{"formula": "Ca2LuRuO6", "sg": "C2/m", "xc": "HSE06", "theoretical least direct gap [eV]": 2.53}
{"formula": "CdGaSbO5", "sg": "C2/c, monoclinic", "xc": "HSE06", "theoretical least direct gap [eV]": 3.35, "theoretical band gap with spin-orbit coupling [eV]": 3.35, "theoretical least direct gap with spin-orbit coupling [eV]": 3.35}